Calculated properties

With DFT (LDA), we obtain for ferroelectric LN (space group R3c, #161) (-1% uniaxial strain along [1-100]) a hole mass (harmonic mean over directions) of 1.832 m_e.
Calculations on calcium zinc phosphide (CaZn2P2) (space group P-3m1, #164) (+1% biaxial strain in the (0001) plane) with SCAN yield a hole mass (harmonic mean over directions) of 0.248 m_e, an energy relative to the unstrained cell of 1.970 meV/atom and a mean in-plane stress, positive in tension of 1.778 GPa.
Calculations on CdHgZnSe3 (space group P3m1) with mBJ yield a hole mass (harmonic mean over directions) of 0.314 m_e.
With DFT-PBE, we obtain for barium cadmium phosphide (BaCd2P2) (space group P-3m1, #164) (+1.6% biaxial strain in the (0001) plane, other dimensions held) a hole mass (harmonic mean over directions) of 0.154 m_e, an energy relative to the unstrained cell of 4.927 meV/atom and a mean in-plane stress, positive in tension of 1.859 GPa.
With MS2, we obtain for ordered Mg0.25Cd0.25Zn0.5O (space group Amm2, #38) a hole mass (harmonic mean over directions) of 0.506 m_e.
With DFT-r2SCAN, we obtain for MgSnGe2N4 (space group Cm, #8) a hole mass (harmonic mean over directions) of 0.863 m_e.
Calculations on Ge3Si2 (space group R3m) with GFN1-xTB (tight binding) (remark: doubtful: the gap is so narrow that the bands may be inverted) yield a hole mass (harmonic mean over directions) of 0.131 m_e.
Calculations on SnGeSi2O8 (space group Cmm2) (-3% biaxial strain in the (001) plane, other dimensions held) with optB86b-vdW yield a hole mass (harmonic mean over directions) of 1.306 m_e.
With LAK, we obtain for lead zirconium titanium oxide (Pb3ZrTi2O9) (space group Cmmm, #65) (remark: doubtful) a hole mass (harmonic mean over directions) of 0.526 m_e.
Calculations on Sn2WSiO8 (space group R3m, #160) (at 0.5 GPa) with DFT-r2SCAN yield a hole mass (harmonic mean over directions) of 3.205 m_e.
With DFT-r2SCAN, we obtain for CdMg4S5 (space group R3m) a hole mass (harmonic mean over directions) of 0.651 m_e.
Calculations on indium gallium phosphide (In2GaP3) (space group Imm2, #44) (+0.75% uniaxial strain along [100]) with PBE+SOC yield a hole mass (harmonic mean over directions) of 0.176 m_e.
Calculations on yttrium scandium indium nitride (YSc2InN4) (space group P4mm, #99) with DFT-PBE yield a hole mass (harmonic mean over directions) of 0.391 m_e, a shear modulus (Hill average) of 110.7 GPa, a Young's modulus (Hill average) of 271.8 GPa, an elastic constant C11 of 345.3 GPa and an elastic constant C12 of 65.58 GPa.
Calculations on BaZrSi2O7 (space group Imma, #74) with DFT-PBEsol yield a hole mass (harmonic mean over directions) of 1.076 m_e.
Calculations on LiAsSe2 (space group R-3m, #166) with DFT-r2SCAN (remark: doubtful) yield a hole mass (harmonic mean over directions) of 0.340 m_e.
With DFT-r2SCAN, we obtain for ordered Sn0.25Ge0.75O2 (space group P2, #3) (remark: doubtful) a hole mass (harmonic mean over directions) of 2.119 m_e.